DFT results

At the r2SCAN+rVV10 level, lone chromium adatom on suspended monolayer 1H-WS2 with one W and three of its coordinating S atoms missing, cut from the upper surface (at the site where it settles coming from above, 77 atoms per repeat unit of the sheet) shows a highest occupied level relative to vacuum on the atom side of -5.73 eV and an ε_LUMO relative to E_vac on the atom's side of -5.29 eV.
At the HSE06+rVV10 on r2SCAN+rVV10 geometries level, Cr adatom on free-standing h-BN monolayer containing a four-atom nanopore (one N and its three nearest neighbours) with one H attached to each of its 6 rim atoms (adsorption geometry, 74-atom sheet under periodic boundary conditions) shows a highest occupied level relative to vacuum on the atom side of -4.44 eV and an ε_LUMO relative to E_vac on the atom's side of -1.99 eV.
According to r2SCAN+rVV10, one Na atom on free-standing pristine hexagonal bilayer SiO2 (where it lands, in a periodic sheet of 84 atoms) has a highest occupied level relative to vacuum on the atom side of -2.51 eV and an ε_LUMO relative to E_vac on the atom's side of -2.27 eV.
According to HSE06+rVV10 on r2SCAN+rVV10 geometries, one Au atom on free-standing monolayer h-BN with a single B vacancy (where it lands, in a periodic sheet of 71 atoms) has a highest occupied level relative to vacuum on the atom side of -6.06 eV and an ε_LUMO relative to E_vac on the atom's side of -3.62 eV.
At the HSE06+rVV10 on r2SCAN+rVV10 geometries level, Ag adatom on free-standing h-BN monolayer containing a four-atom nanopore (one N and its three nearest neighbours) with one H attached to each of its 6 rim atoms (adsorption geometry, 74-atom sheet under periodic boundary conditions) shows a highest occupied level relative to vacuum on the atom side of -4.84 eV and an ε_LUMO relative to E_vac on the atom's side of -3.30 eV.
At the r2SCAN+rVV10 level, single Mn atom on S-deficient freestanding monolayer 1T-ZrS2, with a closest pair of S atoms removed from the top and bottom surfaces (adsorption geometry, 46-atom sheet under periodic boundary conditions) (remark: the spin state depends on the k-mesh) shows a highest occupied level relative to vacuum on the atom side of -5.04 eV and an ε_LUMO relative to E_vac on the atom's side of -4.91 eV.
At the HSE06+rVV10 on r2SCAN+rVV10 geometries level, one Ir atom on free-standing monolayer 1T-PtSe2 with one Se vacancy in the upper face (where it lands from above, in a periodic sheet of 47 atoms) shows a highest occupied level relative to vacuum on the atom side of -6.06 eV and an ε_LUMO relative to E_vac on the atom's side of -4.22 eV.
At the r2SCAN+rVV10 level, single Na atom on freestanding monolayer h-BN with one B vacancy (adsorption geometry, 71-atom sheet under periodic boundary conditions) shows a highest occupied level relative to vacuum on the atom side of -5.28 eV and an ε_LUMO relative to E_vac on the atom's side of -3.41 eV.
According to r2SCAN+rVV10, lone Sb atom on a substrate-free pristine 1H-MoTe2 single layer (adsorption geometry, 63-atom sheet under periodic boundary conditions) has a highest occupied level relative to vacuum on the atom side of -4.59 eV and an ε_LUMO relative to E_vac on the atom's side of -4.13 eV.
According to r2SCAN+rVV10, single V atom on S-deficient freestanding monolayer 1H-WS2, one S atom removed from the top surface (at the site where it settles coming from above, 80 atoms per repeat unit of the sheet) has a highest occupied level relative to vacuum on the atom side of -5.19 eV and an ε_LUMO relative to E_vac on the atom's side of -4.05 eV.
At the HSE06+rVV10 on r2SCAN+rVV10 geometries level, Ag/1H-MoS2 free-standing monolayer with a four-S vacancy cluster made of two adjacent empty columns (one Ag atom) (adsorption geometry, 77-atom sheet under periodic boundary conditions) shows a highest occupied level relative to vacuum on the atom side of -5.82 eV and an ε_LUMO relative to E_vac on the atom's side of -4.74 eV.
According to r2SCAN+rVV10, Na adatom on free-standing 1L 1H-MoS2 with a MoS6 nanopore (one Mo and all six S bonded to it absent) (adsorption geometry, 74-atom sheet under periodic boundary conditions) has a highest occupied level relative to vacuum on the atom side of -5.60 eV and an ε_LUMO relative to E_vac on the atom's side of -5.24 eV.
According to r2SCAN+rVV10, single Ta atom on Se-deficient freestanding monolayer 1T-HfSe2, with a closest pair of Se atoms removed from the top and bottom surfaces (adsorption geometry, 46-atom sheet under periodic boundary conditions) (remark: the spin state depends on the k-mesh) has a highest occupied level relative to vacuum on the atom side of -4.78 eV and an ε_LUMO relative to E_vac on the atom's side of -4.62 eV.
At the HSE06+rVV10 on r2SCAN+rVV10 geometries level, lone Ir atom on a substrate-free pristine 1H-MoS2 single layer (adsorption geometry, 81-atom sheet under periodic boundary conditions) shows a highest occupied level relative to vacuum on the atom side of -5.76 eV and an ε_LUMO relative to E_vac on the atom's side of -4.81 eV.
According to HSE06+rVV10 on r2SCAN+rVV10 geometries, a single Co adatom on free-standing pristine monolayer h-BN under 6% biaxial tensile strain (adsorption geometry, 72-atom sheet under periodic boundary conditions) has a highest occupied level relative to vacuum on the atom side of -3.92 eV and an ε_LUMO relative to E_vac on the atom's side of -2.02 eV.
At the HSE06+rVV10 on r2SCAN+rVV10 geometries level, lone titanium adatom on suspended monolayer 1H-WSe2 with one W and three of its coordinating Se atoms missing, cut from the upper surface (at the site where it settles coming from above, 77 atoms per repeat unit of the sheet) shows a highest occupied level relative to vacuum on the atom side of -5.48 eV and an ε_LUMO relative to E_vac on the atom's side of -4.58 eV.
At the HSE06+rVV10 on r2SCAN+rVV10 geometries level, one Ga atom on a free-standing trigonal-prismatic (1H) MoS2 monolayer missing one S atom from its upper face (at the site where it settles coming from above, 80 atoms per repeat unit of the sheet) shows a highest occupied level relative to vacuum on the atom side of -5.77 eV and an ε_LUMO relative to E_vac on the atom's side of -4.65 eV.
According to r2SCAN+rVV10, one Cu atom on free-standing monolayer 1H-MoTe2 with O in place of one Te of the upper face (where it lands from above, in a periodic sheet of 63 atoms) has a highest occupied level relative to vacuum on the atom side of -4.30 eV and an ε_LUMO relative to E_vac on the atom's side of -3.94 eV.
According to r2SCAN+rVV10, single V atom on S-deficient freestanding monolayer 1H-MoS2, one S atom removed from the top surface (at the site where it settles coming from above, 80 atoms per repeat unit of the sheet) has a highest occupied level relative to vacuum on the atom side of -5.40 eV and an ε_LUMO relative to E_vac on the atom's side of -4.38 eV.
According to HSE06+rVV10 on r2SCAN+rVV10 geometries, single Rh atom on free-standing monolayer 1H-MoTe2 with a single Mo vacancy (adsorption geometry, 62-atom sheet under periodic boundary conditions) has a highest occupied level relative to vacuum on the atom side of -5.04 eV and an ε_LUMO relative to E_vac on the atom's side of -4.27 eV.
According to r2SCAN+rVV10, one Ni atom on free-standing pristine monolayer h-BN, at 6% biaxial tension (where it lands, in a periodic sheet of 72 atoms) has a highest occupied level relative to vacuum on the atom side of -4.48 eV and an ε_LUMO relative to E_vac on the atom's side of -2.67 eV.
According to HSE06+rVV10 on r2SCAN+rVV10 geometries, lone rhodium adatom on suspended monolayer 1H-MoSe2 with one Mo and three of its coordinating Se atoms missing, cut from the upper surface (at the site where it settles coming from above, 77 atoms per repeat unit of the sheet) has a highest occupied level relative to vacuum on the atom side of -5.64 eV and an ε_LUMO relative to E_vac on the atom's side of -4.63 eV.
According to r2SCAN+rVV10, one Mo atom on free-standing pristine monolayer 1H-MoSe2 (where it lands, in a periodic sheet of 81 atoms) has a highest occupied level relative to vacuum on the atom side of -4.35 eV and an ε_LUMO relative to E_vac on the atom's side of -3.96 eV.
According to r2SCAN+rVV10, one Sb atom on free-standing monolayer 1H-WS2 with a vacancy of one W and all its six S neighbours (where it lands, in a periodic sheet of 74 atoms) has a highest occupied level relative to vacuum on the atom side of -5.60 eV and an ε_LUMO relative to E_vac on the atom's side of -5.42 eV.
At the HSE06+rVV10 on r2SCAN+rVV10 geometries level, one Rh atom on free-standing pristine monolayer 1H-WS2 (where it lands, in a periodic sheet of 81 atoms) shows a highest occupied level relative to vacuum on the atom side of -5.53 eV and an ε_LUMO relative to E_vac on the atom's side of -4.30 eV.
According to r2SCAN+rVV10, one Co atom on free-standing monolayer 1T-ZrS2 with two S vacancies, one in each face and as close as they can be (where it lands, in a periodic sheet of 46 atoms) (remark: the spin state depends on the k-mesh) has a highest occupied level relative to vacuum on the atom side of -5.30 eV and an ε_LUMO relative to E_vac on the atom's side of -5.14 eV.
According to HSE06+rVV10 on r2SCAN+rVV10 geometries, one W atom on free-standing pristine monolayer h-BN, at 2% biaxial tension (where it lands, in a periodic sheet of 72 atoms) has a highest occupied level relative to vacuum on the atom side of -4.31 eV and an ε_LUMO relative to E_vac on the atom's side of -2.30 eV.
At the r2SCAN+rVV10 level, Fe/1H-MoS2 free-standing monolayer with a four-S vacancy cluster made of two adjacent empty columns (one Fe atom) (adsorption geometry, 77-atom sheet under periodic boundary conditions) shows a highest occupied level relative to vacuum on the atom side of -5.50 eV and an ε_LUMO relative to E_vac on the atom's side of -4.99 eV.
At the r2SCAN+rVV10 level, one Sr atom on free-standing monolayer 1H-WS2 with one W vacancy (where it lands, in a periodic sheet of 80 atoms) shows a highest occupied level relative to vacuum on the atom side of -4.26 eV and an ε_LUMO relative to E_vac on the atom's side of -3.88 eV.
According to HSE06+rVV10 on r2SCAN+rVV10 geometries, one Pb atom on free-standing pristine monolayer h-BN (where it lands, in a periodic sheet of 72 atoms) has a highest occupied level relative to vacuum on the atom side of -4.13 eV and an ε_LUMO relative to E_vac on the atom's side of -2.31 eV.
At the r2SCAN+rVV10 level, single Sb adatom on a free-standing pristine 1T-ZrS2 monolayer (adsorption geometry, 48-atom sheet under periodic boundary conditions) (remark: the spin state depends on the k-mesh) shows a highest occupied level relative to vacuum on the atom side of -4.94 eV and an ε_LUMO relative to E_vac on the atom's side of -4.86 eV.
According to r2SCAN+rVV10, K adatom on free-standing 1L 1H-WS2 with a WS6 nanopore (one W and all six S bonded to it absent) (adsorption geometry, 74-atom sheet under periodic boundary conditions) has a highest occupied level relative to vacuum on the atom side of -5.20 eV and an ε_LUMO relative to E_vac on the atom's side of -4.94 eV.